When an O atom (bonded to 1 Ga and 2 Zn; 3.78 Å from the defect) at an O vacancy (charge +2; the missing O was bonded to 2 In and 1 Zn; nearest metals Zn at 2.0 Å, In at 2.5 Å, In at 2.6 Å, Zn at 2.8 Å and Zn at 3.0 Å) in a-InGaZnO4 cooled at a rate of 270 × 10¹² K/s is calculated with HSE06 on r2SCAN geometries (remark: such values missed their lab check; a learned potential made the glass; includes a lasting rearrangement of the glass), the ¹⁷O C_Q is -3.76 MHz.